Computed values

Formula	Space group	Method	Average distance from Br to its 5 nearest neighbors [Å]
orthorhombic K4Br3Cl	Imm2	r2SCAN	3.239